## the reaction cyclo[C(CHCH)CCCHCH]* + O* → cyclo[C(CHC)CCCHCH]* + OH* on Ru(10-15)
rev-vdW-DF2 results
stretched C-H bond length in the TS geometry (bond breaking): 1.32 angstrom
TS H···O distance (bond formation): 1.36 angstrom
ν‡ (magnitude of the imaginary frequency, fixed slab): 1453 cm-1
total net Bader charge of the adsorbed species in the TS geometry: -1.92 e
ZPE correction to the forward barrier: -0.15 eV